We ran r2SCAN+rVV10 on a single tin adatom at a close-packed step of Ag(100) and found that its nearest-neighbour distance to Ag at the foot of the step is 2.81 Å, its adatom Bader charge at the step's foot is 0.26 e and its magnitude of the Hirshfeld spin moment at the step's foot is 0.00 Bohr magnetons.